Calculated properties

r2SCAN gives tetragonal W₂IrPt (I4/mmm) a resistivity times mean free path, ρλ (in the basal plane) of 7.611 10⁻¹⁶ Ω m², a resistivity times mean free path, ρλ (along c) of 12.64 10⁻¹⁶ Ω m² and an energy relative to the Pmm2 structure of 45.76 meV/atom.